With SevenNet-0+D3(BJ) (machine-learned potential), we obtain for hexagonal In2GaAlO6 (P-6m2) an average volume per atom of 11.4 Å³/atom.
Calculations on trigonal HgZnS2 (P3m1) (-2.4% (0001) biaxial strain) with Stillinger-Weber (force field) yield an average volume per atom of 21.8 Å³/atom.
With MACE-MPA-0 (machine-learned potential), we obtain for Co4HfTaGe4 (Cmmm) an average volume per atom of 14.1 Å³/atom.
Calculations on monoclinic Fe3Pt6Ni2Ag (C2/m) (-1.2% (010) biaxial strain) with SevenNet-0 (machine-learned potential) yield an average volume per atom of 14.1 Å³/atom.
Calculations on rhombohedral In2TeS (R-3m) (pressure: 0.5 GPa) with PBE yield an average volume per atom of 26.8 Å³/atom.
Calculations on orthorhombic Li4CuNiO4 (Aea2) with PBE+U yield an average volume per atom of 10.0 Å³/atom.
Calculations on tetragonal KAgH2S2 (P-4m2) (pressure: 8 GPa) with PBEsol yield an average volume per atom of 14.5 Å³/atom.
Calculations on tetragonal Ca6N2PSb (P4/mmm) with PBEsol yield an average volume per atom of 21.3 Å³/atom.